Simulation summary

monoclinic HfO2, zirconium-lanthanum pair (Zr_Hf–La_Hf), charge +2, spin 3/2, about C1 symmetry, nucleus: O with 1 O at 2.10 Å and 4 Hf at 2.20 to 2.45 Å, 8.04 Å from the atom with the most spin
functional: r2SCAN on HSE06 geometries
remark: in a test radical the isotropic part was over 25% off the all-electron value
isotropic ¹⁷O hyperfine coupling a: -30.9 MHz
axial ¹⁷O hyperfine coupling b (A∥ = a + 2b): -22.8 MHz

sapphire (Al2O3), copper-zinc pair (Cu_i–Zn_Al), charge +1, spin 1/2, about C1 symmetry, nucleus: O with 3 Al at 1.86 to 2.07 Å, 1 Cu at 1.95 Å and 1 Zn at 2.13 Å, 1.95 Å from the atom with the most spin
functional: PBEsol on HSE06 geometries
isotropic ¹⁷O hyperfine coupling a: -32.0 MHz
axial ¹⁷O hyperfine coupling b (A∥ = a + 2b): -19.2 MHz
net spin on the atom (in its Voronoi cell): 0.110 electrons

quartz (SiO2) (space group P3221, trigonal), tin-aluminum pair (Sn_Si–Al_Si), charge +1, spin 1, about C1 symmetry, nucleus: O with 1 Si at 1.60 Å and 1 Al at 1.67 Å, 2.74 Å from the atom with the most spin
functional: r2SCAN on HSE06 geometries
remark: HSE06, which gave the structure, may spread the hole too far; in a test radical the isotropic part was over 25% off the all-electron value
isotropic ¹⁷O hyperfine coupling a: -6.98 MHz
axial ¹⁷O hyperfine coupling b (A∥ = a + 2b): -7.81 MHz

tetragonal TiSrO3 (space group I4/mcm, tetragonal), chromium incorporated on the titanium sublattice, charge +1, spin 1/2, about C1 symmetry, nucleus: O with 1 Cr at 1.78 Å, 1 Ti at 2.13 Å and 3 Sr at 2.70 to 2.80 Å, 1.78 Å from the atom with the most spin, mean of 2 alike
functional: PBEsol on HSE06 geometries
remark: some of the distortion may be the host's own
isotropic ¹⁷O hyperfine coupling a: -0.42 MHz
axial ¹⁷O hyperfine coupling b (A∥ = a + 2b): -13.3 MHz
quadrupole coupling eQVzz/h of ¹⁷O: -3.14 MHz
net spin on the atom (in its Voronoi cell): 0.068 electrons

monoclinic ZrO2, hydrogen-scandium pair (H_i–Sc_Zr), charge -1, spin 1/2, about C1 symmetry, nucleus: O with 4 Zr at 2.16 to 2.28 Å, 3.98 Å from the atom with the most spin
functional: PBEsol on HSE06 geometries
remark: this charge is never the stable one
isotropic ¹⁷O hyperfine coupling a: 0.10 MHz
axial ¹⁷O hyperfine coupling b (A∥ = a + 2b): -2.64 MHz
net spin on the atom (in its Voronoi cell): 0.023 electrons

ZrHfO4 (space group Pc, monoclinic), manganese incorporated on the hafnium sublattice, polar orthorhombic phase, Hf and Zr in alternate (001) planes, charge -1, spin 2, about C1 symmetry, nucleus: O with 2 Zr at 2.07 to 2.17 Å, 1 Hf at 2.15 Å and 1 Mn at 2.44 Å, 2.44 Å from the atom with the most spin
functional: r2SCAN on HSE06 geometries
remark: in a test radical the isotropic part was over 25% off the all-electron value
isotropic ¹⁷O hyperfine coupling a: -7.75 MHz
axial ¹⁷O hyperfine coupling b (A∥ = a + 2b): -1.84 MHz

MgO, iron incorporated on the magnesium sublattice, charge 0, spin 2, about C2h symmetry, nucleus: O with 5 Mg at 2.10 to 2.12 Å and 1 Fe at 2.12 Å, 2.12 Å from the atom with the most spin, mean of 2 alike
functional: DD-PBE0 on HSE06 geometries
isotropic ¹⁷O hyperfine coupling a: -9.53 MHz
axial ¹⁷O hyperfine coupling b (A∥ = a + 2b): -1.63 MHz
quadrupole coupling eQVzz/h of ¹⁷O: -0.74 MHz
net spin on the atom (in its Voronoi cell): 0.054 electrons

hexagonal La2O3 (space group P-3m1, trigonal), aluminum-aluminum pair (Al_La–Al_La), charge +1, spin 1/2, about C1 symmetry, nucleus: O with 4 La at 2.37 to 2.48 Å, 2.96 Å from the atom with the most spin
functional: PBEsol on HSE06 geometries
isotropic ¹⁷O hyperfine coupling a: -2.76 MHz
axial ¹⁷O hyperfine coupling b (A∥ = a + 2b): -9.14 MHz
quadrupole coupling eQVzz/h of ¹⁷O: -1.22 MHz
net spin on the atom (in its Voronoi cell): 0.059 electrons